Simulation summary

Task: estimate the r2SCAN on r2SCAN+rVV10 geometries result for one Xe atom in amorphous GeSe₂ network (remark: not checked against measurements; a learned potential made the glass; in some cells what the saddle joins is unconfirmed, or counted from a lower form of the glass, or the top is approximate, as no saddle converged).
Answer: permeation energy barrier ΔE_perm (top of the easiest pathway through the glass, with the free gas as zero), median value for 5 cells 1.61 eV and median diffusion activation energy ED (5 cells, maximum along the most favourable pathway through the glass, measured from the most stable site) 1.33 eV